Compound & Space group & System & Theory & Remark & Result \\
\hline
CsLi2BiBr6 & R-3 & Ge_Bi, 1 of 4 replaced & BEEF-vdW & - & net spin moment of the cell 0.999 μB; largest spin moment on one atom 0.209 μB \\
Ag3PtF7 & Cm & V_Ag (q = 0) (3-fold site), supercell of 33 atoms & r2SCAN & - & net spin moment of the cell 1 μB; largest spin moment on one atom 0.266 μB \\
HfNb2TiO8 & C2 & V_O (q = 0) (next to 2 Nb and 1 Ti), supercell of 36 atoms & HSE06 & doubtful & net spin moment of the cell 2 μB \\
NiCu5Al4 & P3m1 & In substituting for Al (site 2 of 4), 25% In & vdW-DF-C09 & doubtful & net spin moment of the cell 0.195 μB; largest spin moment on one atom 0.191 μB \\
NaH2I & P2_1/m & Te_I, 1 of 8 replaced & SCAN+rVV10 & - & net spin moment of the cell 0.999 μB; largest spin moment on one atom 0.448 μB \\
Ni2Zn3Ge & Fd-3m & Fe substituting for Ni, 1 in 8 & r2SCAN & doubtful & net spin moment of the cell 2.621 μB \\
orthorhombic LaInO3 & Pnma & As substituting for O (3-fold site), 1 in 24 & r2SCAN & - & net spin moment of the cell 1 μB; largest spin moment on one atom 0.416 μB \\
Ba4Sn3O10 & I4/mmm & Bi_Sn (site 1 of 2), 1 of 6 replaced & AM05 & doubtful & net spin moment of the cell 0.264 μB; largest spin moment on one atom 0.046 μB \\